Simulation summary

We ran EAM (force field) on FePdPt2 (P4/mmm) and found that its elastic stiffness constant C44 is 100.4 GPa, its highest Gamma-point phonon wavenumber of the calculated cell is 219.3 cm⁻¹, its Poisson's ratio from the Hill-averaged bulk and shear moduli is 0.370, its longitudinal sound velocity v_l (polycrystalline) is 4.657 km/s, its v_t (polycrystal) is 2.114 km/s and its Debye characteristic temperature from elastic data is 295.3 K.